Tl3PO4 (P63): calculated and measured properties

Lattice constant a
- experiment: 8.369 Å
- experiment: 8.355 Å (hexagonal)
- calculated, HSE: 8.808 Å
- calculated, r²SCAN: 8.527 Å

Lattice constant c
- experiment: 5.112 Å (hexagonal)
- experiment: 5.111 Å
- calculated, HSE: 5.132 Å
- calculated, r²SCAN: 5.088 Å